Calculated properties

Task: estimate the r2SCAN on HSE06 geometries result for the La-Ta pair (La_Hf–Ta_Hf) in monoclinic hafnium oxide (charge +1, spin 1/2, about C1 symmetry, nucleus: O with 1 O at 2.09 Å and 4 Hf at 2.21 to 2.49 Å, 2.09 Å from the atom with the most spin).
Answer: CQ(¹⁷O) -6.59 MHz and integrated spin magnetization in the atom's Voronoi volume 0.441 electrons